Calculated properties

r²SCAN predicts that O-doped 4H-SiC (P6₃mc, 1.56% of C sites substituted, 7.6×10²⁰ cm⁻³) (neutral dopant in a periodic supercell, quasi-cubic site with 4 Si neighbors, undoped r2SCAN lattice parameters, Cs site symmetry, without SOC) (remark: not checked against measurements; another form is close in energy, and other methods may prefer it) has a shift of the valence band maximum on doping, referenced to the host atomic cores of -0.042 eV, a VBM spectral weight of 94 %, an O character at the top of the valence band of 0.7 %, a conduction-band shift ΔEc relative to the undoped crystal, aligned at the host cores of 0.020 eV, a Bloch character retained by the conduction band edge of 76 % and an atom-projected weight of O at the conduction band edge EC of 0.2 %.